First-principles data

Task: estimate the DFT (r2SCAN) result for lead replacing thallium (site 1 of 2) in KTl [No. 194] (1 of 16 replaced).
Answer: lattice parameter a 5.402 Å and ⟨dNN⟩ (dopant site, 3-fold coordination) 3.181 Å

Task: estimate the hybrid DFT (HSE06) result for RbSbF3Br [No. 2].
Answer: lattice parameter a 4.591 Å, b-axis length 7.843 Å and unit-cell parameter c 9.029 Å